## Co substituting for Si at the Σ9 (221)[1-10] symmetric tilt grain boundary of fluorite CoSi<sub>2</sub>, solute coverage 0.79 atoms/nm²
RPBE results
remark: not checked against measurements; a lower, rearranged form isn't counted
segregation energy from the same sort of site in bulk CoSi<sub>2</sub> (negative if bound) at the most stable site: -0.95 eV